| Crystal | Symmetry | System | Theory | Remark | E_f [eV per atom] |
|---|---|---|---|---|---|
| W₂CoNi intermetallic | I4/mmm | - | r²SCAN | doubtful | 0.11 |
| scandium zirconium phosphide (ScZrP₂) | R-3m | - | GGA-PBEsol | - | -1.54 |
| HfCuGa intermetallic | P6₃/mmc | - | MACE-MPA-0 (machine-learned potential) | - | -0.40 |
| SrS3 | Aea2 | - | r²SCAN | - | -1.22 |
| titanium ruthenium antimonide (Ti₂Ru₃Sb₂) | R3m | - | GGA-PBEsol | - | -0.57 |
| Fe₃Co₃Ni₂ intermetallic | P2/c | 2 + 2 superlattice | PET-OMat-S (machine-learned potential) | - | 0.01 |
| HfTiV₄Mo₂N₄ | Pmn2₁ | 2 + 2 superlattice | PET-OMAD-S (machine-learned potential) | - | -0.94 |
| A15 Ta₃Au | - | - | PET-OMAD-S (machine-learned potential) | - | -0.08 |
| iron zinc silicide (Fe₂ZnSi) | P4/mmm | - | GGA-PBEsol | - | -0.27 |
| LaCuHg2 | Cmcm | - | r²SCAN+SOC | doubtful: it includes the strain energy of another functional's geometry | -0.38 |
| Ge₂AsP | Amm2 | 1 + 1 superlattice | r²SCAN | - | 0.10 |
| palladium selenide (Pd₃Se) | Cmcm | - | HSE | - | -0.35 |
| silver copper bromide (AgCu₂Br₄) | P-42m | - | WC | doubtful: it includes the strain energy of another functional's geometry | -0.40 |
| Ce2Co2SiGeH2 | P4mm | 1 + 1 superlattice | MACE-MPA-0 (machine-learned potential) | - | -0.70 |
| zirconium nickel silicide (ZrNi₂Si₂) | I4/mmm | - | MACE-MPA-0 (machine-learned potential) | - | -0.83 |
| CoCuAuNi₂ intermetallic | P4mm | 1 + 1 superlattice | GGA-PBEsol | - | 0.12 |